Mg₃ZnSn₂O₈ (space group R3̄m), -0.8% uniaxial strain along [0001] / rigid-ion Morse (force field) / volume: 11.5 Å^3/atom
2H-WTe2 (space group P63/mmc) / optB88-vdW / volume: 26.9 Å^3/atom
beta-LiAl (space group Fd-3m), at 7.5 GPa / PET-OMat-S (machine-learned potential) / volume: 14.1 Å^3/atom
Ti3HfCN3 (space group R3m), -1% biaxial strain in the (0001) plane / PET-OMat-S (machine-learned potential) / volume: 10.2 Å^3/atom